crystal & space group & case & functional & remark & result \\
\hline
AgGaZr & P$\bar{6}$m2 & - & PBEsol & - & bulk modulus B 124 GPa \\
Mg2TaIn & P4/mmm & - & LDA & - & density of states N(E) averaged over approximately E$_F$ ± 0.2 eV 0.391 states/eV per atom; average band velocity magnitude at E$_F$ 4.895 10⁵ m/s \\
barium metatantalate & P$\bar{3}$1m & - & PBEsol & - & softest optical mode frequency at q = 0 (negative if unstable) 32.29 cm^-1; average ε$_∞$ 4.048; Tr(κ$_L$)/3 at 300 K 3.340 W/m-K; phonon thermal conductivity κ$_{ph}$ in the plane normal to c at 300 K 4.072 W/m-K; lattice thermal conductivity κ$_L$ along c at 300 K 1.877 W/m-K; average lattice thermal conductivity of the isotopically pure crystal at 300 K 3.344 W/m-K \\
ordered KMg$_{0.5}$Cd$_{0.5}$Bi & P$\bar{4}$m2 & - & rMGGAC & doubtful & m$_h$* (harmonic average over directions) 0.243 m_0 \\
ordered Cd$_{0.75}$Zn$_{0.25}$Se$_{0.25}$Te$_{0.75}$ & R3m & (10$\bar{1}$0) in-plane biaxial strain of -2.25%, no out-of-plane cell relaxation & SevenNet-0 (machine-learned potential) & without LO-TO splitting & highest-frequency Γ mode without LO–TO splitting 200 cm^-1 \\
As$_3$Ba$_5$I$_3$Ra & Cm & - & PET-MAD-S 1.6 (machine-learned potential) & - & VRH shear modulus G 12.67 GPa; E$_{VRH}$ 32.55 GPa; maximum phonon frequency at Γ (simulation cell) 140.0 cm^-1; energy relative to the composition-weighted average of Ra$_2$AsI and Ba$_2$AsI in their R$\bar{3}$m forms -15.53 meV per atom; Hill-averaged Poisson ratio 0.284; polycrystalline longitudinal elastic wave velocity v$_l$ 2.926 km/s \\
AsB$_2$P & P$\bar{4}$m2 & uniaxial [100] strain of -2.4% & PET-MAD-S 1.6 (machine-learned potential) & - & average volume per atom 12.4 Å³ per atom \\
BiCdCs & P4/nmm & - & r2SCAN & - & a-axis length 5.093 Å; lattice constant c 9.099 Å; calculated density 6.393 g/cc; avg. NN distance r$_{NN}$ 3.331 Å; smallest first-neighbour distance of cadmium 3.068 Å; largest Cd–ligand distance in the first coordination shell 3.068 Å \\